Within DFT-r2SCAN, Cu3SbSe4 (No. 215) (remark: without LO-TO splitting) is found to have a highest zone-center phonon frequency of 197 cm⁻¹.
Within SevenNet-l3i5 (machine-learned potential), cesium potassium bromide (CsK2Br3) (No. 139) (remark: without LO-TO splitting) is found to have a highest zone-center phonon frequency of 101 cm⁻¹.
Within DFT-PBEsol, lanthanum titanium oxide (La4Ti3O12) (No. 148) (ε_biax = +0.75% in the (0001) plane) (remark: without LO-TO splitting) is found to have a highest zone-center phonon frequency of 735 cm⁻¹.
Within PET-OMat-S (machine-learned potential), BaAg2GeSSe3 (No. 1) (ε = +2% along [100], all other strain components zero) (remark: without LO-TO splitting) is found to have a highest zone-center phonon frequency of 334 cm⁻¹.